Simulation summary

1. CuBe2GaSe4 in I-4, temperature: 300, mass of: Cu, mass: 7.0: Boltzmann equation in PET-MAD, on a structure that the potential relaxed and DFT didn't, with Cu's mass set to 7 orientationally averaged κph at T = 300 K from the BTE with a machine-learned force field and an artificial mass for one element 24.83 W/m·K, lattice thermal conductivity along the most conductive direction at 300 K from the Boltzmann transport equation (machine-learned potential, atomic mass of one element changed) 25.75 W/m·K, phonon thermal conductivity κph in the lowest-κ direction at 300 K, from the Boltzmann equation with an ML potential and a modified mass for one element 23.01 W/m·K, κ_lat anisotropy (max/min) at 300 K from the phonon BTE using an ML potential, with mass substitution on one element 1.12, isotopically pure κ_lat at 300 K (orientational average, phonon BTE, machine-learned force field, mass substitution on one element) 27.28 W/m·K, MLIP-BTE average phonon linewidth normalized by frequency at 300 K with mass substitution on one element 0.63 %
2. NaB5C10N5 in Cm: r²SCAN net magnetic moment μ 0.00 Bohr magnetons per atom
3. Tl4PbBi3 in I4/mcm: r²SCAN, intrinsic part, bands filled at 300 K spin Hall conductivity (r2SCAN) 858 ħ/e S/cm, r²SCAN intrinsic SHC for a spin current polarized along its flow direction 387 ħ/e S/cm
4. Cu2CdSiTe4 in I-4: r²SCAN crystallographic density Dx 5.76 g/cm³, energy relative to competing phases 28 meV/atom, E_coh 3.04 eV/atom [measured: Cu2CdSiTe4 (stannite, I-42m): density 5.86 g/cm³ (300 K, X-ray)]
5. beryllium silicon nitride in Pmc21: r²SCAN net magnetic moment μ 0.00 Bohr magnetons per atom
6. Bi2SnS4 in Pnma, wavelength: 193: HSE06 with independent particles, at long wavelengths static refractive index (HSE06, independent-particle approximation) 3.26, Δn(ω→0) (IPA on HSE06 bands) 0.350
7. Ag7HgZrNb7O24 in R3, gap: HSE06, wavelength: 589, thickness: 500: r²SCAN with independent particles and HSE06's gap, at 589 nm refractive index n at 589 nm (below the direct band gap) 2.41, double refraction at 589 nm (if that is longer than the direct-gap wavelength) 0.095
8. Ta13Nb2(0 0 1) in P42/mnm: GGA-PBEsol specific surface energy 2.73 J/m²